First-principles data

| formula | space group | case | functional | remark | result |
|---|---|---|---|---|---|
| KNaGeF₆ | Pnma | - | r2SCAN | - | mean Bader basin volume (K) 19.1 Å³; mean Bader basin volume (Na) 8.8 Å³; mean Bader basin volume (Ge) 5.4 Å³; mean Bader basin volume (F) 15.5 Å³ |
| CaSO₄·2H₂O gypsum | - | - | r²SCAN+rVV10 shifted to the HSE06 gap | - | onset of direct absorption at 1 per μm 8.11 eV; theoretical onset above band gap 0.22 eV; onset of direct absorption at 10 per μm 9.45 eV; direct absorption at 589 nm 0.00 per μm; efficiency of an ideal solar cell 0.5 μm thick by direct absorption 0.0 % |
| Ti₃Ni₂Si₄ | C2/m | - | r2SCAN | - | unscreened plasma energy of free electrons 2.60 eV; least unscreened plasma energy over polarisations 2.19 eV; lowest plasmon 19.19 eV; sunlight absorbed by an opaque piece 46 %; daylight through a 10 nm film 26 %; width of hyperbolic range 0.00 eV |
| CsTl₂PaI₈ | P2/m | - | r²SCAN+rVV10 | - | field gradient Vzz (Cs) -4.40 ×10²¹ V/m²; field gradient's asymmetry (Cs) 0.43; quadrupole coupling size (Cs) 0.365 MHz; highest NQR line (Cs) 0.077 MHz; field gradient Vzz (Tl) 14.9 ×10²¹ V/m²; field gradient's asymmetry (Tl) 0.50 |
| La₂AuAlSe₅ | Cmc2₁ | - | r²SCAN+rVV10 shifted to the HSE06 gap | - | theoretical onset above band gap 0.12 eV; onset of direct absorption at 10 per μm 2.62 eV; direct absorption at 589 nm 1.5 per μm; efficiency of an ideal solar cell 0.5 μm thick by direct absorption 22.0 % |
| CuSn(BO₃)₂ | P-1 | - | r²SCAN+U | - | electrons per atom (filled shells, B 2p) 1.0; band centre from the valence band top (filled shells, B 2p) -4.86 eV; electrons per atom (filled shells, O 2p) 5.0; band centre from the valence band top (filled shells, O 2p) -3.27 eV |
| Ni3Bi2Te2 | C2/m | - | r²SCAN+rVV10 | - | formation energy -0.1 eV per atom |
| LaAu₄Al | Cmmm | - | r2SCAN | - | elastic constant (C44) 29.4 GPa; elastic constant (C55) 41.3 GPa; elastic constant (C66) 32.7 GPa |
| Tb7MnI12 | R-3 | - | r²SCAN+rVV10 shifted to the HSE06 gap | - | refractive index at 589 nm (across c) 2.35; refractive index at 589 nm (along c) 2.55 |
| Sn₂SbTe | R-3m | antimony-121 Mössbauer spectra | r²SCAN+rVV10 | - | isomer shift against InSb (Sb) -0.70 mm/s; quadrupole coupling (Sb) -0.95 mm/s; field gradient Vzz (Sb) 2.16 ×10²¹ V/m²; field gradient's asymmetry (Sb) 0.00 |
| CaFeCoAs₂ | I-4m2 | - | r2SCAN | - | shear modulus 29.7 GPa; Young's modulus 76.9 GPa; Poisson ratio 0.30; density 5.74 g/cm³; hydrostatic bulk modulus 56.8 GPa; universal anisotropy index 1.5 |
| Ru₄AlSi₃ | I4/mmm | - | r2SCAN | - | colour CIELAB (L*) 67; colour CIELAB (a*) -2; colour CIELAB (b*) -5; colour CIELAB (C*) 5 |
| Zr₂CSe MAX phase | - | - | r2SCAN | metallic, and in good metals electrons carry most of the heat | bulk over shear modulus 1.44; longitudinal sound speed 6.67 km/s; transverse sound speed 4.00 km/s; mean sound speed 4.43 km/s; Debye temperature 518 K; minimum lattice thermal conductivity 1.3 W/(m K) |
| Nb2RuSi2 | C2/m | - | r2SCAN | - | electrons per atom (filled shells, Nb 4d) 4.3; band centre from the Fermi level (filled shells, Nb 4d) -2.53 eV; electrons per atom (filled shells, Ru 4d) 7.5; band centre from the Fermi level (filled shells, Ru 4d) -3.08 eV; electrons per atom (filled shells, Si 3p) 2.8; band centre from the Fermi level (filled shells, Si 3p) -4.08 eV |
| Li₂AuBi | F-43m | - | r2SCAN | - | electrons per atom (filled shells, Au 5d) 9.7; band centre from the Fermi level (filled shells, Au 5d) -5.21 eV; electrons per atom (filled shells, Bi 6s) 1.8; band centre from the Fermi level (filled shells, Bi 6s) -11.78 eV; electrons per atom (filled shells, Bi 6p) 4.2; band centre from the Fermi level (filled shells, Bi 6p) -3.53 eV |
| perfluoroammonium tetrafluoroborate ((NF₄)(BF₄)) | Pbcm | - | r²SCAN+rVV10 | - | volume 12 Å³ per atom |